Simulation summary

Compound; Space group; Case; Method; Relaxation volume (charge 0) [Å³]; Slope of the formation energy with tensile biaxial strain in the (001) plane (charge 0, minimum over orientations) [meV/%]; Slope of the formation energy with tensile biaxial strain in the (001) plane (charge 0, maximum over orientations) [meV/%]; Slope of the formation energy with tensile strain under uniaxial stress along [110] (charge 0, minimum over orientations) [meV/%]; Slope of the formation energy with tensile strain under uniaxial stress along [110] (charge 0, maximum over orientations) [meV/%]
diamond cubic Si; Fd-3m; S on Si's site next to interstitial Ni, in its lowest form at each charge; r2SCAN; 3.2; -132; 30; -161; 37